crystal  case  theory  remark  result
gas-phase dissociative electron attachment e⁻ + GaH(OiPr) → Ga(OiPr) + H⁻  -  ωB97M-V//ωB97X-D3(BJ)  not checked against measurements  thermochemical threshold energy at 0 K 0.22 eV
Si dangling bond (three O back bonds) near the SiO$_{2}$/Si(001) interface (model 3)  3.6 Å into the amorphous SiO2 from interface 2, total charge 0, reaction: Si• + HF → Si-F + H  LC-ωPBE + transition-state theory with a kT/h prefactor  one path at one site in one model; the released atom ends up bonded, not free; more than one step, with one saddle converged; not checked against measurements  log10 of the zero-point-corrected forward rate per second (at 125 °C) 1.4; log10 of the zero-point-corrected forward rate per second (at 400 °C) 6.3